Simulation summary

Compound  Symmetry  Case  Functional  Remark  Result
orthorhombic AlCo$_{3}$CuTi  No. 38  -  PBEsol  -  volume 11.7 Å³/atom
tetragonal GeMoO$_{4}$  No. 109  -  SCAN+rVV10  -  calculated band gap 0.00 eV
orthorhombic Al$_{2}$AsGaP$_{2}$  No. 44  -  LDA  -  volume 20.8 Å³/atom
stannite-type Cu$_{2}$HgSiTe$_{4}$  -  uniaxial [100] strain of +1%  PET-MAD-S 1.6 (machine-learned potential)  -  energy relative to the unstrained cell 0.312 meV/atom; uniaxial stress, positive in tension 0.367 GPa
monoclinic C$_{2}$H$_{6}$Hg  No. 14  under an applied pressure of 2 GPa  PBEsol+D3(BJ)  -  volume 8.4 Å³/atom
tetragonal FeMnNiPt$_{3}$  No. 99  under an applied pressure of 6 GPa  PBEsol  not the ground state  density of states within about 0.2 eV of the Fermi level 1.312 states/eV per atom; spin polarisation near the Fermi level 20.11 %; largest spin moment on one atom 2.749 μB; orbital moment of the most magnetic element 0.070 μB
C10H12P2  P-1  -  r²SCAN+D3(BJ)  -  density 1.300 g/cm³; mean distance to the nearest neighbour 1.181 Å; lattice constant c 9.999 Å; mean distance from the P site to its first shell of neighbours 1.625 Å
tetragonal Co$_{2}$P$_{2}$Y  No. 139  -  PBEsol+SOC  -  density of states within about 0.2 eV of the Fermi level 0.492 states/eV per atom; largest spin moment on one atom 0.577 μB; largest orbital moment on one atom, in size 0.030 μB